SiO2 (space group P6322) by r2SCAN+D3(BJ) -> computed electronic band gap 6.20 eV; vs measured: SiO2 (amorphous, fused silica): band gap = 9.0 eV (298 K)
trigonal CsScMnCl6 (space group #149) by MACE-MPA-0 (machine-learned potential) -> atomic volume 36.8 Å³/atom
tetragonal AgCuCdGeS4 (space group #82) by PET-MAD-S 1.6 (machine-learned potential) -> heat of formation -0.50 eV atom⁻¹
tetragonal ordered Sc4ZrZn0.5Hg0.5 (space group #139) by GGA-PBEsol -> min. optical phonon freq. at Γ (imag. as negative) 60.42 cm⁻¹
trigonal Mo3PtS7Te (space group #156) by r2SCAN+rVV10 -> heat of formation -0.63 eV atom⁻¹
CdZn3Se4 (space group P-4m2), +1.5% biaxial strain in the (110) plane, other dimensions held by GGA-PBEsol -> min. optical phonon freq. at Γ (imag. as negative) 45.62 cm⁻¹
orthorhombic CaAuLi (space group #44), in the unit cell of CaAuAg by GGA-PBEsol (remark: without LO-TO splitting) -> highest Γ-point phonon frequency 348 cm⁻¹
cubic Nb6InSn (space group #200), uniaxial [001] strain of -2% by r²SCAN (remark: doubtful) -> E_strain 2.656 meV/atom
tetragonal NbVPt2 (space group #123) by HSE -> bulk modulus K 264 GPa
InGaTeS5 (space group P1) by r²SCAN (remark: doubtful: two programs disagree under PBEsol) -> lattice constant a 6.555 Å, unit cell dimension c 6.892 Å, mean bond length at the Ga site for 4-fold coordination 2.288 Å
orthorhombic Lu2S2Te (space group #71) by GGA-PBEsol -> hole conductivity effective mass (directional harmonic mean) 0.292 m_0, Voigt–Reuss–Hill shear modulus 28.17 GPa, Young's modulus (Voigt–Reuss–Hill average) 71.36 GPa, Poisson's ratio (Hill) 0.267, speed of sound (longitudinal, polycrystalline) 3.657 km/s
NiAs-type PtSn (space group #194) by WC (remark: without LO-TO splitting) -> highest Γ-point phonon frequency 184 cm⁻¹